DFT results

1. wurtzite gallium nitride in #186, W-for-Ga substitution, charge +2, spin 1/2, about Cs symmetry, nucleus: Ga with 4 N at 1.92 to 2.00 Å, 3.27 Å from the atom with the most spin, mean of 2 alike: PBEsol on HSE06 geometries quadrupole coupling eQVzz/h of ⁶⁹Ga 23.4 MHz, net spin on the atom (in its Voronoi cell) 0.017 electrons